Calculated properties

Crystal & Space group & System & Functional & Average nearest-neighbor outward relaxation at the defect site [Å] & Largest displacement magnitude among host-lattice atoms [Å] \\
\hline
EuRhAl4Si2 & P4/mmm & neutral Rh vacancy, 32-atom cell & PBEsol & -0.047 & 0.047 \\
Ge1 S1 Se7 Sn3 & P3m1 & neutral Sn vacancy (VSn) (site 1 of 3), 48-atom supercell & r²SCAN+D3(BJ) & -0.391 & 2.172 \\
Al1 Co1 Nb1 Ni1 & F-43m & neutral Ni vacancy (VNi), 32-atom supercell & PBEsol & -0.064 & 0.140 \\
Ca4NBiSe & Cmcm & neutral Ca vacancy (site 3 of 3), 28-atom cell & r2SCAN & 0.087 & 0.366 \\